First-principles data

* Pt2Al3 as a non-crystalline solid, quenched from the melt: GGA-PBEsol (remark: a learned potential made the glass) minimum Pt–Pt pair distance r_min 2.69 Å, min. Pt-to-Al NN distance 2.36 Å, minimum Al–Al pair distance r_min 2.58 Å